When an O vacancy (VO) in magnesium oxide (Fm-3m) (overall spin moment 1 μB when the defect charge is +1, 0 μB when it is 0) is calculated with HSE06, the total mass-weighted distortion ΔQ (+1/0) is 1.32 amu^½ Å and the maximum atomic displacement between charge states +1 and 0 is 0.09 angstrom.
We ran HISS on a native O interstitial (O_i) in cubic yttrium oxide (Ia-3) (overall spin moment 0 μB when the defect charge is +2, 1 μB when it is +1) and found that its total mass-weighted distortion ΔQ (+2/+1) is 7.37 amu^½ Å and its maximum atomic displacement between charge states +2 and +1 is 1.18 angstrom.